First-principles data

HSE06 ΔSCF on r2SCAN geometries gives an O atom (neighbours Zn at 1.92 Å (which has 3 O), Zn at 2.02 Å (4 O), Zn at 2.11 Å (4 O), In at 2.12 Å (5 O); 3.0 Å from the defect) at an O vacancy holding one H (charge +1; as H on metal; the missing O was bonded to 1 Ga and 2 Zn; nearest metals Ga at 1.8 Å, Zn at 2.1 Å, Zn at 2.8 Å, In at 3.1 Å and Ga at 3.7 Å) in InGaZnO4 (amorphous, low density, 4.75 g/cm³) (remark: not checked against measurements; a learned potential made the glass; without the cell's charged background, about 0.2 eV higher per unit of positive charge) an O 1s BE shift vs. mean O BE of the defect-free film of 0.28 eV.
RPBE-D3//r2SCAN+rVV10 gives atomic Cl adsorbed on fluorinated bixbyite Y2O3(111), with 9.3 F per nm² (surface coverage 0.52 /nm²) (remark: not checked against measurements; a self-trapped state could be lower; the gap nearly closes, so it's sensitive to the cell and method; one of several forms of this termination) an Ead (negative values indicate attraction to the surface) of -1.15 eV and a ΔE_ads relative to ½ Cl2(g) of 0.14 eV.
LAK on r2SCAN geometries gives an O atom (bonded to 1 In and 3 Zn; 3.02 Å from the defect) at interstitial H (charge -1; as H on metal; nearest metals Zn at 1.7 Å, Zn at 1.8 Å, In at 2.2 Å, Zn at 3.3 Å and Zn at 3.3 Å) in non-crystalline In-Zn oxide of metal composition In:Zn = 1:1 (remark: such values missed their lab check; a learned potential made the glass; usually not the lowest form at this charge; includes a lasting rearrangement of the glass) a nuclear quadrupole coupling constant C_Q of ¹⁷O of -1.71 MHz.
HSE06-D3(BJ)//r2SCAN+rVV10 predicts that the reaction GeH3* → GeH2* + H* (decomposition of an adsorbed fragment; the group's H moves to a surface Si atom that is three or more bonds from its site, and its Ge atom bonds to a surface P atom that is two bonds from its site) at the two atoms of one dimer (Si-GeH3 and Si-H) on otherwise clean Si(001)-2×1 with one P atom in the nearest top site of the same kind that isn't bonded to the site (surface supercell of 2.36 nm²) (remark: not checked against measurements; a bare dimer is flat rather than buckled in some state; its electronic state is in doubt) has a reaction energy of -0.21 eV and a ΔEr to the product at the lowest-energy site found of -0.97 eV.
RPBE on rescaled PBEsol geometries gives the (5 -1 1) facet of cubic NiAl [Pm-3m] (unreconstructed, vicinal to Al-ended (100), third lowest-energy edge termination in PBEsol at midway chemical potentials, whose least coordinated atom is Al with 4 neighbours, with 1 more Al atom per period than the crystal and its terraces would have) (remark: not checked against measurements) an E_surf (chemical potentials midway between the pure elements' limits) of 2.24 J/m2.
RPBE ΔSCF on r2SCAN+rVV10 geometries gives a Cl atom (bonded to B) of intact adsorbed BCl3 on bare (010) surface of NiSi (space group Pnma, b < a and b < c) (at a coverage of 0.89/nm²) (remark: not checked against measurements; the thin slab distorts; the surface is metastable, as it has a lower form; at best metastable, as a reacted form is lower) a BE(Cl 2p3/2) + Φ(adsorbate-free surface) − BE(Cl 2p3/2, Cl bonded to B in BCl3 gas) of -2.95 eV.
RPBE-D3//r2SCAN+rVV10 predicts that SiH4 adsorbed on α-cristobalite SiO2(101) with 4.9 Si-H per nm² (coverage 0.61 per nm², intact) (remark: not checked against measurements) has an Ead (negative values indicate attraction to the surface) of -0.18 eV.
harmonic transition-state theory on r2SCAN+rVV10//rev-vdW-DF2 predicts that the reaction SiH2I2* → SiH2I* + I* on Si-terminated NbSi2(10-12) (remark: the same calculation in rev-vdW-DF2 missed its lab check on barriers; an adsorbate has partly split; it probably has a faster way to split) has a log10 of the forward rate coefficient in s⁻¹ at 200 °C of 12.4, a log10 of the forward rate coefficient in s⁻¹ at 300 °C of 12.4 and a log10 of the forward rate coefficient in s⁻¹ at 400 °C of 12.4.
PBE0-D3(BJ)//ωB97X-D3(BJ) gives the gas-phase dissociative electron attachment e⁻ + iPr → CMe2⁻ + H (parent molecule: isopropyl radical) (remark: not checked against measurements) a thermochemical threshold at 0 K of 4.12 eV.
DD-RSH-CAM gives a Sb-on-Si substitution (Sb_Si) in tetragonal HfSiO4 [I4_1/amd] (remark: a charge may not be stable; this method missed its lab check) a charge-state transition level (0/+) referenced to the VBM of 5.14 eV, a charge-state transition level (0/+) under the CBM of 3.72 eV, a charge-state transition level (−/0) referenced to the VBM of 5.17 eV and a charge-state transition level (−/0) under the CBM of 3.69 eV.
rev-vdW-DF2 gives the elementary step CH3C(O)CHCHC(CC)CC* + O* → CH2C(O)CHCHC(CC)CC* + OH* on Ru(10-11) (remark: not checked against measurements) a ΔEr (each adsorbed species calculated separately) of 0.08 eV.
LC-ωPBE-D3(BJ)/SMD//B3LYP-D4 gives the breaking of the Si-C bond in a cluster model of SiC or SiCO, Si(CH2SiH3)F2-CH2SiH3, by H2O in the aqueous phase (direct pathway with no adduct intermediate, in pure water, 3 extra water molecules treated explicitly) (remark: this method missed its lab check; the change with temperature is unreliable) a log10 of the Eyring rate constant per bond (s⁻¹) in pure water at 80 °C of -13.7 and a log10 of the Eyring rate constant per bond (s⁻¹) in pure water at 160 °C of -10.5.
ωB97M-V//r2SCAN+rVV10 gives the reaction O-Hf(NEt2)3* + H2O → O-Hf(NEt2)2(OH)* + HNEt2 (co-reactant's ligand exchange; following O-H* + Hf(NEt2)4 → O-Hf(NEt2)3* + HNEt2; the grafted Hf is bonded to two O of the surface) on hydroxylated m-HfO2(-111), OH_t = 2.3 nm⁻² and OH_br = 2.3 nm⁻² (t = terminal, br = bridging) (surface supercell of 1.31 nm²) (remark: not checked against measurements; includes a rearrangement after desorption) an energy needed to release the adsorbed product into the gas phase of -0.72 eV.
PBEsol gives the 8-formula-unit anatase TiO2 cell containing 1 substitutional Er_Ti and 1 interstitial H_i (energetically most favorable arrangement found, stress-free cell (P1), referred to ideal anatase axes with a ≤ b, mechanically clamped single-domain response at 0 K) (remark: the same calculation in r2SCAN+rVV10 missed its lab check; functionals disagree over twofold along one direction; functionals disagree on whether it's polar; the cell is polar, so this may be a frozen ferroelectric's response) an avg. static dielectric constant κ of 62.3, a static dielectric constant along a of 47.6, a static dielectric tensor component εbb of 114 and a total (ionic + electronic) dielectric constant in the c direction of 25.3.
r2SCAN+rVV10 gives C on Ga's site in zinc-blende GaSb [F-43m] (remark: a lower state may be missing) a number of singly occupied orbitals in the +1 charge state of 0.0, a number of singly occupied orbitals in the 0 charge state of 1 and a m_loc(C), q = 0, PAW-sphere projection of 0.14 μ_B.
HSE06 predicts that a substitutional Al dopant (Al_C) in cubic C [Fd-3m] (net spin moment: 1 μB for charge 0, 0 μB for charge -1) (remark: other motions may carry the capture; the carrier changes its orbital on the way; such barriers missed their lab check, and real ones can be far lower) has an activation barrier for capture of a hole at charge -1, Marcus model of 0.52 eV.
HSE06 + Boltzmann transport with a constant mean free path gives tetragonal CaCoSi [P4/nmm] (relaxed using the r2SCAN functional) (remark: not checked against measurements; without dispersion, so weakly bound layers or chains may lie too far apart) a transverse orbital magnetoresistance ratio averaged over three axes for field times mean free path of 100 T nm of 0.47 %, a transverse orbital magnetoresistance ratio averaged over three axes for field times mean free path of 1000 T nm of 16 %, an orbital contribution to the longitudinal magnetoresistance at Bλ = 100 T nm, averaged over x, y and z of 0.16 % and an orbital contribution to the longitudinal magnetoresistance at Bλ = 1000 T nm, averaged over x, y and z of 5.0 %.
r2SCAN+rVV10 gives wurtzite Zn0.67Mg0.33O with 4.17% uncompensated vacancies on the oxygen sublattice (stress-free, Zn32Mg16O46 SQS supercell, one configuration) (remark: this method missed its lab check) an ion-clamped dielectric constant perpendicular to c of 3.85 and an ε∞ (E ∥ c) of 3.96.
DD-r2SCAN gives Ag on Si's site in 4H-SiC [P63mc] (on the hexagonal site of Si, net spin 1 μB at charge -2 and 0 μB at charge -3, in a metastable form at charge -3) a charge-state transition level (3−/2−) referenced to the VBM of 2.70 eV and a charge-state transition level (3−/2−) under the CBM of 0.80 eV.
r2SCAN+rVV10 predicts that antipolar orthorhombic (Pbca) HfO2 with Y on 18.8% of the cation sites and compensating vacancies on 4.69% of the O sites (stress-free, one quasi-random Hf26Y6O61 cell) (remark: not checked against measurements; the polar phase is strongly distorted; a more distorted form of the stress-free antipolar phase is lower) has a total energy relative to the ferroelectric orthorhombic phase (Pca21) of 2.5 meV per formula unit.
a mean-field microkinetic model on RPBE//rev-vdW-DF2 (worse than guessing on published processes) predicts that thermal ALD of Rh on Rh(111) from Rh(EtCp)(chd), then HCHO (doses: 10 Pa for 2 s then 100 Pa for 10 s, with 5 s purges, chd: 1,3-cyclohexadiene) (remark: this model missed its lab check; the model has no sink for the precursor's carbon, so any that stays limits growth; no growth of Rh; that may be false, as this functional puts deposition too far uphill) has a net Rh gain per ALD cycle at a substrate temperature of 100 °C of 0.00 atoms/nm², a net Rh gain per ALD cycle at a substrate temperature of 200 °C of 0.00 atoms/nm², a net Rh gain per ALD cycle at a substrate temperature of 300 °C of 0.00 atoms/nm² and a net Rh gain per ALD cycle at a substrate temperature of 400 °C of 0.00 atoms/nm².
PW6B95-D3(BJ)//ωB97X-D3(BJ) gives the reactant complex for MoOF4 + cyclo[CH2SiH2CH2SiH2] → MoO(CH2SiH2CH2SiH2F)F3 in the gas phase (singlet; second reactant: a molecular model of a carbosilane ring of two Si; surface modeled: a low-k organosilicate) (remark: not checked against measurements) a H_rel (298 K, separated reactants as zero) of -29.5 kJ mol⁻¹.
HSE06 predicts that interstitial O in amorphous In-Ga-Zn-O with an In:Ga:Zn atomic ratio of 1:3:2 (peroxide-type site, coordination in charge state 0: O_a (Ga 1.89 Å, In 2.13 Å), O_b (Ga 1.93 Å, In 2.55 Å)) (remark: a learned potential made the glass; not checked against measurements, and a related check on crystals missed; a single hole may be bound too weakly; one site in one model) has a charge-state transition level (−/0) under the CBM of 0.71 eV, a charge-state transition level (2−/−) under the CBM of 1.73 eV, a charge-state transition level (−/0) referenced to the VBM of 2.02 eV and a charge-state transition level (2−/−) referenced to the VBM of 0.99 eV.
DD-RSH-CAM predicts that a P interstitial (P_i) in YAG (Y3Al5O12) (remark: a lower state may be missing; the guest may have taken a host atom's site; the host's gap may be too wide; this method missed its lab check) has a charge-state transition level (3−/−) referenced to the VBM of 6.83 eV and a charge-state transition level (3−/−) under the CBM of 1.26 eV.